With HSE06+D3(BJ), we obtain for rhombohedral La2SeF2Cl2 (space group R-3m, #166) (ε_[1-100] = -2.4%, uniaxial) a mean atomic volume of 21.6 Å3/atom.